First-principles data

PBEsol gives LaCu4In (Cmmm) an electron-phonon resistivity at 300 K of 21.4 μΩ-cm.
r2SCAN predicts that ZrTiMoCu (No. 216) has an electron-phonon resistivity at 300 K of 21.6 μΩ-cm.
PBEsol gives HfAu<sub>2</sub>Zn (No. 123) an electron-phonon resistivity at 300 K of 15.9 μΩ-cm.
PBEsol gives TiVGe4 (F222) an electron-phonon resistivity at 300 K of 22.9 μΩ-cm.
r2SCAN predicts that Cu<sub>3</sub>Ag (No. 187) has an electron-phonon resistivity at 300 K of 3.0 μΩ-cm.
PBEsol predicts that V<sub>2</sub>W<sub>3</sub> (No. 166) has an electron-phonon resistivity at 300 K of 5.8 μΩ-cm.
r2SCAN gives Hf3N2 (R-3m) (on the lattice of Ti3N2) an electron-phonon resistivity at 300 K of 35.9 μΩ-cm.
r2SCAN predicts that HfVSi (P4/nmm) has an electron-phonon resistivity at 300 K of 15.2 μΩ-cm.
r2SCAN predicts that Nb<sub>2</sub>CuSn (No. 123) has an electron-phonon resistivity at 300 K of 16.7 μΩ-cm.
PBEsol gives ZrN (No. 160) an electron-phonon resistivity at 300 K of 34.9 μΩ-cm. Experiment gives ZrN (cubic, Fm-3m) a resistivity of 21.1 μΩ cm.
PBEsol gives Ti<sub>4</sub>C (No. 141) (remark: doubtful) an electron-phonon resistivity at 300 K of 151.5 μΩ-cm.
PBEsol gives Nb2Pt (I4/mcm) an electron-phonon resistivity at 300 K of 59.1 μΩ-cm.
PBEsol gives LuTa<sub>2</sub>Ru<sub>3</sub> (No. 123) an electron-phonon resistivity at 300 K of 56.9 μΩ-cm.
PBEsol gives W<sub>3</sub>TaSi<sub>8</sub> (No. 123) an electron-phonon resistivity at 300 K of 18.3 μΩ-cm.
r2SCAN predicts that CaAgCu (P4/nmm) has an electron-phonon resistivity at 300 K of 9.6 μΩ-cm.
r2SCAN gives HfNb<sub>2</sub>C<sub>3</sub> (No. 164) an electron-phonon resistivity at 300 K of 28.6 μΩ-cm.